Simulation summary

| compound | symmetry | case | functional | remark | result |
|---|---|---|---|---|---|
| non-crystalline SiO2 carrying 4.1 OH per nm² of surface | - | Mo atom (in Cl2MoO; bonded to O and 2 Cl, and to 2 O of the surface) of the adsorbed product of the step O-H* + O-MoOCl3* → (O)2MoOCl2* + HCl (earlier: MoOCl4 binds at O-H and loses Cl as HCl), adsorbed at a surface density of 0.69 × 10¹⁴ per cm² | r2SCAN ΔSCF on r2SCAN+rVV10 geometries | its lab check passed, but had no case like this; one small patch, and a learned potential made the glass; the surface is metastable, as it has a lower form; its calibration, in a metal, may not carry over; the product may have lower forms; less sure, as electrons probably drifted into a level that the hole pulls down; functionals disagree widely; less sure for a transition metal in a compound | molybdenum 3d5/2 ionisation energy referred to the adsorbate-free surface's vacuum level after calibration against a single measured line 239.43 eV |
| self-trapped holes (peroxide, charge state +2) in amorphous In-Ga-O (In:Ga = 1:2) | - | on atoms up to a few Å from an O site at the VB top, whose original bonds to Ga measured 1.84, 1.87 and 1.89 Å, Fermi level at the CB bottom, compared with the defect-free film | DD-PBE0 | a learned potential made the glass; not checked against measurements, and a related check on crystals missed; one site in one model | ΔE_f (charge +2) 4.87 eV |
| C | No. 227 | Ni_C defect, μ_tot(q = +1) = 1 μB, μ_tot(q = 0) = 2 μB | HSE | the spin is unsure; such energies were too low in their lab check | vertical emission energy for radiative electron capture at charge state +1 3.70 eV; vertical absorption energy for exciting an electron from the defect at charge 0 to the conduction band 4.12 eV; vertical luminescence energy for valence-band hole capture, initial defect charge 0 1.18 eV; vertical photoionization energy for hole emission from charge state +1 1.60 eV |
| interstitial H near the interface of amorphous SiO2 on amorphous InGaZnO4 (model 2) | - | 0.4 Å into the amorphous SiO2 from interface 2, bonded to 1 O at charge +1, bonded to 1 Zn at charge -1 | TASK | one site in one model; the H stays a proton, with its electrons on the stack's own atoms; its depth differs with its charge; the same calculation in HSE06 missed its lab check | spacing of the (q/q−1) and (q+1/q) charge transition levels, U_eff = ε(q/q−1) − ε(q+1/q), at q = 0 -2.59 eV |